Compound; Space group; Functional; Reflectance (450 nm) [%]; Reflectance (550 nm) [%]; Reflectance (633 nm) [%]; Reflectance (650 nm) [%]
SrCaZn2Bi4; I4mm; r2SCAN+rVV10; 58; 45; 39; 38
Ti2CuZn5; I4/mmm; r²SCAN; 52; 54; 51; 50